DFT results

At the r2SCAN level, the neutral Bi self-interstitial in BiScZr in I4/mmm (30-atom cell) shows a density of states within about 0.4 eV of the Fermi level of 0.729 states/eV per atom.
According to r2SCAN, FeCoNiB3 in Cm has a density of states within about 0.4 eV of the Fermi level of 0.398 states/eV per atom, a spin polarisation near the Fermi level of -6.04 % and a largest spin moment on one atom of 1.645 μB.
At the PBEsol level, AgAs2CuO2Th2 in P-4m2 shows a density of states within about 0.4 eV of the Fermi level of 0.045 states/eV per atom and an energy of mixing from ThCuAsO and ThAgAsO in the P4/nmm structure of 22.15 meV/atom.
According to PBEsol, Mn on the Cr site in CrN2Nb2Ta in P4/nmm (1 in 8) has a density of states within about 0.4 eV of the Fermi level of 0.556 states/eV per atom.
According to OFR2, MoS6Se2Ta3 in Imm2 has a density of states within about 0.4 eV of the Fermi level of 0.529 states/eV per atom.
At the PBEsol level, a neutral Ti vacancy (site 3 of 3) in Ti5Te in Cmmm (36-atom cell) shows a density of states within about 0.4 eV of the Fermi level of 1.319 states/eV per atom.
According to PBEsol, In on the Bi site in BiO2Y2 in I4/mmm (11.1% In) (remark: doubtful) has a density of states within about 0.4 eV of the Fermi level of 0.154 states/eV per atom.
At the optB88-vdW level, a neutral Zn-on-V antisite in V2Ir3Zn in P4/mmm (24-atom cell) shows a density of states within about 0.4 eV of the Fermi level of 0.743 states/eV per atom.
According to PBEsol, Sb on the Bi site in Ba3Bi2O9Sc in P-3m1 (1 in 4) has a density of states within about 0.4 eV of the Fermi level of 0.118 states/eV per atom.
At the r2SCAN+rVV10 level, Fe on the Cu site in tetragonal CuO2Sr (1 in 8) (remark: doubtful: the cells may be in different spin or electronic states, so their differences needn't come from the stated change) shows a density of states within about 0.4 eV of the Fermi level of 0.084 states/eV per atom.
According to LDA, Cr2Te4Zn in Fd-3m has a density of states within about 0.4 eV of the Fermi level of 0.303 states/eV per atom, a spin polarisation near the Fermi level of 54.90 % and a largest spin moment on one atom of 3.005 μB.
According to HSE06, a neutral Sr vacancy in Cu3O4Sr in P4/mmm (32-atom cell) has a density of states within about 0.4 eV of the Fermi level of 0.117 states/eV per atom, a spin polarisation near the Fermi level of 99.90 %, a net spin moment of the cell of 10 μB and a largest spin moment on one atom of 0.757 μB.
According to PBEsol, NiPd3Sc3Ti in C2/c has a density of states within about 0.4 eV of the Fermi level of 0.899 states/eV per atom and an energy of mixing from Sc3TiPd4 and Sc3TiNi4 in the I4/mmm structure of 8.056 meV/atom.
According to r2SCAN, Sn on the Ga site in MAX-phase CGaTa2 (1 in 8) has a density of states within about 0.4 eV of the Fermi level of 0.352 states/eV per atom.
At the HSE06 level, a neutral Ti-on-Ta antisite in Ti3TaWC5 in R3m (40-atom cell) shows a density of states within about 0.4 eV of the Fermi level of 0.226 states/eV per atom.
At the LDA level, a neutral Al vacancy (14-fold site) in Al3Ni2V in P4/mmm (24-atom cell) shows a density of states within about 0.4 eV of the Fermi level of 0.595 states/eV per atom.